DFT results

We ran r²SCAN+rVV10 on K2ZnSnSe4 (#121) and found that its crystal density is 4.50 g cm⁻³, its E_hull (compound itself excluded from the hull) is -13 meV/atom and its crystal binding energy relative to isolated atoms is 3.23 eV per atom.